With PET-MAD-S 1.6 (machine-learned potential), we obtain for Ti2W2Cu3 [P3m1] an enthalpy of formation of 0.06 eV per atom.
Calculations on AgBi₃S₅ [C2/m, #12] (+3% biaxial strain in (100), no Poisson relaxation) with r²SCAN yield a harmonic average of the effective mass of holes over crystal directions of 0.851 m_0, an E_strain of 13.33 meV/atom and an average in-plane normal stress (+ tensile, − compressive) of 2.696 GPa.
With MS1, we obtain for VC [P63/mmc] (started as NiAs type) an enthalpy of formation of -0.21 eV per atom. In the lab, VC (NaCl type, Fm-3m) shows a formation enthalpy of -102 kJ/mol (298 K).
With r²SCAN, we obtain for SrCa2Cu9 [R-3m] (-2% biaxial strain in the (0001) plane) a lattice parameter a of 5.139 angstrom, a lattice constant c of 25.28 angstrom, a theoretical density of 6.373 g cm⁻³, an average nearest-neighbor distance ⟨dNN⟩ of 2.640 angstrom, a d_min(Ca–first shell) of 2.995 angstrom and a longest center-to-vertex distance in the Ca coordination polyhedron of 3.598 angstrom.